Simulation summary

According to r²SCAN, AgPt2S3 [C2/m] has a crystallographic density D<sub>x</sub> of 8.72 g/cm³ and a decomposition energy ΔE<sub>d</sub> (compound minus competing phases) of 18 meV per atom. At the r2SCAN+rVV10 level, Rb<sub>3</sub>SeS<sub>2</sub> [Pbam, no. 55] shows a magnetic moment of 0.00 μB/atom. According to r2SCAN+U, Sr<sub>3</sub>Cr<sub>2</sub>O<sub>7</sub> [I4/mmm, no. 139] has a mean atomic volume of 12.3 Å³ per atom. According to r²SCAN, Pd<sub>9</sub>Te<sub>8</sub> [Fm-3m, no. 225] has a G of 15 GPa and a Young's modulus of 43 GPa. According to r2SCAN+rVV10, Sn2GeO4 [Pc] has a mean atomic volume of 15.2 Å³ per atom. At the r2SCAN with independent particles and HSE06's gap level, CaLa<sub>2</sub>Te<sub>4</sub> [I-42d, no. 122] (gap: HSE06, wavelength: 589, thickness: 500) shows a variation of the optical absorption onset with polarisation of 0.03 eV, an absorption coefficient at 589 nm of 1.19 per μm, a maximum theoretical power conversion efficiency (PCE) of a solar absorber layer 500 nm thick of 19.6 % and an electronic contribution to the relative permittivity at the independent-particle level of 9.17. According to r2SCAN+rVV10, Fe<sub>2</sub>SBr<sub>2</sub> [Ibam, no. 72] has a crystallographic density D<sub>x</sub> of 4.12 g/cm³, a decomposition energy ΔE<sub>d</sub> (compound minus competing phases) of 20 meV per atom and an atomisation energy per atom of 3.79 eV/atom. At the r2SCAN+U level, CuZnNiO3 [P-1] shows a maximum on-site magnetic moment of 1.67 μ_B, a magnetic polarization J of 0.00 T and a lowest energy among non-FM spin configurations, referenced to FM of -42 meV per magnetic atom. According to PBEsol+DMFT at 600 K with a fixed double counting, paramagnetic, Co<sub>2</sub>Al<sub>2</sub>Si [P-3m1, no. 164] (double counting: fixed, bands: pbesol, kelvin: 600) has a paramagnetic DMFT band gap of 0.0 eV, a mass enhancement m*/m from DFT+DMFT of 1.28, an electronic specific heat coefficient γ per formula unit from dynamical mean-field theory of 9.0 mJ/(mol K²), a largest long-lived local moment along one axis in paramagnetic DMFT of 0.11 μ_B and a maximum instantaneous local moment along a single axis (DMFT) of 1.31 μ_B. At the r2SCAN+U level, FeAlBO<sub>4</sub> [Pnma, no. 62] shows an energy cost of O<sub>2</sub> loss of 6.18 eV per molecule and a first-stage gravimetric O<sub>2</sub> release capacity of 6.8 %. At the r²SCAN level, Ba3Cr2MnRu3H18 [Cc] shows a maximum on-site magnetic moment of 3.70 μ_B, a magnetic polarization J of 0.00 T and a lowest energy among non-FM spin configurations, referenced to FM of -26 meV per magnetic atom. According to r²SCAN, Zr2Fe2In [Cmmm] has a formation energy per atom of -0.17 eV/atom. At the r²SCAN level, NiAs-type IrSn shows a magnetic moment of 0.00 μB/atom. At the r2SCAN+U level, NaFe4In5Mo6O32 [P1] shows a maximum on-site magnetic moment of 3.90 μ_B, a magnetic polarization J of 0.00 T and a lowest energy among non-FM spin configurations, referenced to FM of -152 meV per magnetic atom. At the r²SCAN level, ZnGeC [P-3, no. 147] shows a crystallographic density D<sub>x</sub> of 5.08 g/cm³, a decomposition energy ΔE<sub>d</sub> (compound minus competing phases) of 68 meV per atom, an atomisation energy per atom of 4.25 eV/atom and a DOS at the Fermi level of 0.11 per eV per atom. According to r²SCAN, TmPtScO5 [Cm] has a mean atomic volume of 11.9 Å³ per atom. At the r²SCAN level, Mn<sub>5</sub>O<sub>8</sub>(110) surface [C2/m, no. 12] shows a surface energy of 1.10 J m⁻². According to r²SCAN, the (001) surface of Mn6Zn2CN [P4/mmm] has a surface energy of 1.34 J m⁻². According to r²SCAN, Ti5VN8 [F-43m] has a bulk modulus B of 248 GPa. According to r²SCAN, Mn<sub>3</sub>FeGe<sub>3</sub> [C2/m, no. 12] has a formation energy per atom of -0.09 eV/atom. At the r2SCAN+rVV10 level, ScSbF<sub>6</sub> [P2<sub>1</sub>, no. 4] shows a mean atomic volume of 15.3 Å³ per atom. According to HSE, Y<sub>3</sub>MoN<sub>5</sub> [P2<sub>1</sub>/m, no. 11] has a calculated direct band gap of 2.28 eV and a crystallographic density D<sub>x</sub> of 5.39 g/cm³. According to r2SCAN+U, alpha-manganese(II) sulfate has a magnetic moment of 0.00 μB/atom. According to r²SCAN, Sr<sub>2</sub>MoOS<sub>3</sub> [Pnma, no. 62] has a calculated direct band gap of 1.13 eV. At the r²SCAN level, Pd<sub>2</sub>AuGaO<sub>5</sub> [C2/m, no. 12] shows a mean atomic volume of 11.7 Å³ per atom. At the r2SCAN+U level, VPO4·2H2O [P21/c] shows a crystallographic density D<sub>x</sub> of 2.67 g/cm³ and a decomposition energy ΔE<sub>d</sub> (compound minus competing phases) of 5 meV per atom. In the lab, MgSiO3 (enstatite, Pbca) shows a band gap of 8.8 eV (300 K, normal-incidence specular reflectance). According to HSE, high-temperature clinoenstatite (magnesium metasilicate) has a calculated direct band gap of 6.74 eV. According to r²SCAN, Sc2B [R-3m] has a mean atomic volume of 20.2 Å³ per atom. According to r2SCAN0, Ca<sub>3</sub>La<sub>3</sub>(BO<sub>3</sub>)<sub>5</sub> [P6<sub>3</sub>mc, no. 186] has a calculated direct band gap of 7.71 eV, a crystallographic density D<sub>x</sub> of 4.56 g/cm³ and a decomposition energy ΔE<sub>d</sub> (compound minus competing phases) of -12 meV per atom. At the r2SCAN+U level, CuVF3 [P3] shows a formation energy per atom of -2.49 eV/atom. At the r2SCAN+U level, Cr<sub>3</sub>O<sub>5</sub> [P-1, no. 2] shows a magnetic moment of 0.00 μB/atom. According to r2SCAN+rVV10, Pt2TeSe4 [P31m] has a calculated E<sub>gap</sub> of 0.00 eV.